[PBEsol] tetragonal ordered PbSe0.5S0.5 [P4/nmm], m/n superlattice, m = 2, n = 2: compression modulus = 56 GPa
[SevenNet-0 (machine-learned potential)] rhombohedral Cr3Mo3Ge2 [R32], m/n superlattice, m = 1, n = 1: compression modulus = 232 GPa
[CHGNet 0.3.0 (machine-learned potential)] zinc-blende HgSe [F-43m]: compression modulus = 45 GPa [measured: bulk modulus 51.7 GPa (zincblende)]
[PBEsol] Hg3S2Se [Cc]: compression modulus = 57 GPa
[PET-OMAD-S (machine-learned potential)] trigonal TiNbPd4Al2 [P-3m1], m/n superlattice, m = 2, n = 2: compression modulus = 165 GPa
[PET-OMat-S (machine-learned potential)] tetragonal Nb6GeSb [P-4m2], m/n superlattice, m = 2, n = 2: compression modulus = 160 GPa
[PBEsol] rhombohedral CsScO2 [R-3m]: compression modulus = 103 GPa
[PET-OMat-S (machine-learned potential)] rhombohedral Rh2PtAl4 [R-3m]: compression modulus = 159 GPa
[SevenNet-0 (machine-learned potential)] orthorhombic FePtMn2Co2Ni2 [Amm2], m/n superlattice, m = 1, n = 1: compression modulus = 114 GPa
[SevenNet-l3i5 (machine-learned potential)] monoclinic Au4TiCu [C2/m], m/n superlattice, m = 2, n = 2: compression modulus = 134 GPa
[PBEsol] CdHgSe2 [P-4m2], 2 + 2 superlattice: compression modulus = 52 GPa
[PET-OMat-S (machine-learned potential)] monoclinic ordered InSb0.25As0.5P0.25 [Cm], m/n superlattice, m = 1, n = 1: compression modulus = 46 GPa
[SevenNet-l3i5 (machine-learned potential)] orthorhombic ordered Ba0.5Sr0.5AuP [Pmm2], m/n superlattice, m = 2, n = 2: compression modulus = 53 GPa
[PET-OMat-S (machine-learned potential)] hexagonal BaCuSb [P63/mmc]: compression modulus = 45 GPa
[PBEsol] tetragonal Cu2PdAuSn2 [P4/nmm], m/n superlattice, m = 2, n = 2: compression modulus = 121 GPa
[r2SCAN] tetragonal Nb2CoIrSi2 [P-4m2], m/n superlattice, m = 2, n = 2: compression modulus = 211 GPa